DFT results

Calculations on NiCoY2Si4 (space group Amm2, #38) with r2SCAN yield a formation energy from the elements of -0.82 eV/atom.
With r2SCAN+rVV10 shifted to the HSE06 gap, we obtain for InSr2LiBr6 (space group R3, #146) a direct optical absorption onset E_onset at 1 μm⁻¹ of 4.05 eV, a theoretical optical absorption onset relative to Eg of 0.04 eV, a direct optical absorption onset E_onset at 10 μm⁻¹ of 4.39 eV, a direct-transition absorption coefficient α(589 nm) of 0.00 per μm and a photovoltaic efficiency limit of a 0.5 μm film from direct optical transitions of 0.0 %.
Calculations on ZrScAs (space group P4/nmm, #129) with r2SCAN yield a real dielectric function ε1(633 nm) of 2.1 and an imaginary part of the relative permittivity at 633 nm of 12.
With r2SCAN+rVV10, we obtain for GaZnAgTe3 (space group Cm, #8) an energy separation between the two highest valence bands of 0.36 eV.
With r2SCAN, we obtain for NiGeTe (space group Pmn21, #31) a Ni 3d projected DOS at the Fermi level (states/eV per Ni atom) of 0.45, a Ge 4s projected DOS at the Fermi level (states/eV per Ge atom) of 0.085, a Ge 4p projected DOS at the Fermi level (states/eV per Ge atom) of 0.22, a Te 5s projected DOS at the Fermi level (states/eV per Te atom) of 0.040 and a Te 5p projected DOS at the Fermi level (states/eV per Te atom) of 0.34.
Calculations on Sr5Pb4 (space group Pnma) with r2SCAN yield a g(EF) of 0.70 per eV per atom.
With r2SCAN+rVV10, we obtain for HfPm2Rb2Te6 (space group C2/m, #12) a formation energy from the elements of -1.45 eV/atom.
With r2SCAN+rVV10, we obtain for Ce4O4Br3Cl (space group Amm2, #38) a formation energy from the elements of -3.28 eV/atom.